Computed values

Calculations on a Zn atom (bonded to 5 O; to 4 O without the defect; 2.48 Å from the defect) at interstitial H (charge -1; as a hydroxyl; nearest metals Zn at 2.3 Å, Zn at 2.5 Å, Ga at 2.6 Å, Zn at 2.6 Å and Ga at 2.7 Å) in amorphous InGaZnO4 with HSE06 on r2SCAN geometries (remark: such values missed their lab check; a learned potential made the glass; metals trap two of the electrons, and in HSE06 such forms are almost never as stable as charge +1) yield a ⁶⁷Zn C_Q of 17.7 MHz.